At the r²SCAN-D4/SMD//B3LYP-D4 level, acid hydrolysis of the Y–O bond in the Y₂O₃ cluster model Y(OH)F(H₂O)-OY(OH)₂(H₂O) by aqueous H₃O⁺ (reactants plus 3 explicit H2O, etchant conc. 1 M, hydrolysis route) (remark: this method missed its lab check; the metal has fewer neighbors than in many solids, so may react far more easily than its film; the metal may hold too few waters; ωB97M-V's barriers on metals are below measured ones; forms with a further bridge, which can be much lower, were left out) shows an activation free energy at 25 °C (largest rise from the reactants or any earlier minimum) of 38.7 kJ mol⁻¹ and a log10 k (Eyring, per bond, k in s⁻¹, 25 °C, 1 M etchant) of 6.0.

At the PBE0-D3(BJ)/SMD//B3LYP-D4 level, the wet-etch step in which aqueous F⁻ breaks the Ge-H bond of the germanium model cluster Ge(GeH₃)₂(OH)-H (3 further explicit waters, etchant at 1 mol/L, a second alternative to the lowest path found, direct path with no adduct) (remark: this method missed its lab check; ωB97M-V's barriers for Ge and SiGe are far above those from measured etch rates) shows an activation free energy at 25 °C (largest rise from the reactants or any earlier minimum) of 143.5 kJ mol⁻¹.